{"formula": "SrGeN2", "sg": "P21/c, No. 14", "case": "neutral V_{Sr} defect, 32-atom host supercell, chemical potentials taken from the elemental phases", "xc": "r2SCAN", "defect formation energy [eV]": 6.28}
{"formula": "AgAl3In2Se8", "sg": "P-4, No. 81", "xc": "WC", "energy of formation [eV/atom]": -0.65}
{"formula": "NiCu2", "sg": "P-3m1", "case": "(0001) surface, 6.1 Å film", "xc": "LDA", "work function [eV]": 5.26}
{"formula": "Ir5Ni", "sg": "P4/mmm, No. 123", "xc": "PET-OMat-S (machine-learned potential)", "volume [Å³/atom]": 13.9}
{"formula": "Hf4Mn", "sg": "I4/m", "xc": "PET-OMat-S (machine-learned potential)", "volume [Å³/atom]": 19.8}
{"formula": "Sc2HfRu3", "sg": "P4/mmm, No. 123", "case": "neutral Sc_{Hf} defect, 24-atom host supercell, chemical potentials taken from the elemental phases", "xc": "r2SCAN", "defect formation energy [eV]": 0.75}
{"formula": "(100)-oriented ordered Ga0.2Al0.8N surface", "sg": "I-4, No. 82", "case": "10.4-Å-thick slab", "xc": "r2SCAN", "ionization energy [eV]": 5.92}
{"formula": "CoNi2", "sg": "P-3m1", "case": "(0001) surface, 6.0 Å film", "xc": "rVV10", "net moment [μB/atom]": 1.06}
{"formula": "HfPdCuSi2", "sg": "I-4m2", "xc": "PET-OMat-S (machine-learned potential)", "lowest optical phonon at the zone centre (negative if imaginary) [cm⁻¹]": 104.6}
{"formula": "Na5InO4", "sg": "Pmmn", "case": "(010) surface, 15.2 Å film", "xc": "HISS", "theoretical band gap [eV]": 3.37}
{"formula": "(100)-oriented Sc4SiTe3 surface", "sg": "I4/mmm, No. 139", "case": "5.7-Å-thick slab", "xc": "HSE06", "theoretical band gap [eV]": 0.00}
{"formula": "Ca2Pt4NiGe3", "sg": "P-4m2", "case": "neutral Ca vacancy, 30-atom cell, from the pure elements", "xc": "LDA", "remark": "doubtful: it includes the strain energy of another functional's geometry", "defect formation energy [eV]": 4.23}
{"formula": "BaSrSe2O8", "sg": "R-3, No. 148", "xc": "SevenNet-0 (machine-learned potential)", "shear modulus (Hill average) [GPa]": 15.48, "Young's modulus (Hill average) [GPa]": 40.91, "elastic constant C11 [GPa]": 62.15, "elastic constant C12 [GPa]": 35.37, "elastic constant C13 [GPa]": 28.99, "elastic constant C33 [GPa]": 42.85}
{"formula": "(100)-oriented MgLa2Y surface", "sg": "I-4m2, No. 119", "case": "9.9-Å-thick slab", "xc": "r2SCAN", "remark": "doubtful", "mean distance to the nearest neighbour [Å]": 3.404, "shortest distance between two atoms [Å]": 3.300}
{"formula": "In7GaPAs7", "sg": "P1", "case": "neutral As vacancy (site 3 of 7), 32-atom cell, from the pure elements", "xc": "r2SCAN", "defect formation energy [eV]": 2.66}
{"formula": "RaF2", "sg": "Fm-3m", "case": "(311) surface, 9.5 Å film", "xc": "mBEEF", "electron affinity [eV]": 1.29}
{"formula": "TiSn2PtSe8", "sg": "P1, No. 1", "xc": "rVV10", "density of states within about 0.4 eV of the Fermi level [states/eV per atom]": 0.358}
{"formula": "La2Y2Sn2O", "sg": "I4/mmm, No. 139", "case": "neutral V_{Y} defect, 35-atom host supercell, chemical potentials taken from the elemental phases", "xc": "HSE06", "remark": "doubtful: it includes the strain energy of another functional's geometry", "defect formation energy [eV]": 0.76}
{"formula": "A15 Cr", "case": "Na_{Cr} defect (12-fold site), 1 out of 32", "xc": "PBEsol", "density of states within about 0.4 eV of the Fermi level [states/eV per atom]": 0.922}
{"formula": "In2Al5As6Sb", "sg": "Cm, No. 8", "xc": "r2SCAN", "lattice constant a [Å]": 7.167, "lattice constant b [Å]": 4.138, "lattice constant c [Å]": 23.94}
{"formula": "2H-SnS2", "sg": "P-3m1, No. 164", "case": "Si_{Sn} defect, with 16.7% silicon", "xc": "r²SCAN+rVV10", "lattice constant a [Å]": 3.599, "lattice constant c [Å]": 5.970, "mean distance from the doped site to its 6 nearest neighbours [Å]": 2.361, "change in volume per atom [%]": -3.245}
{"formula": "V2Cl3Br3", "sg": "P-62m", "case": "Cd substituting for V, 1 in 6", "xc": "r²SCAN+rVV10", "remark": "doubtful: it includes the strain energy of another functional's geometry", "substitution energy [eV]": 2.10}
{"formula": "Ag2V2TiS6", "sg": "C2/m, No. 12", "xc": "PET-MAD-S 1.6 (machine-learned potential)", "remark": "without LO-TO splitting", "top optical phonon [cm-1]": 457}
{"formula": "Y2Sc3In3N8", "sg": "Cmm2", "case": "neutral Sc vacancy (site 1 of 2), 32-atom cell", "xc": "r2SCAN", "net spin moment of the cell [μB]": 2.954, "largest spin moment on one atom [μB]": 0.413}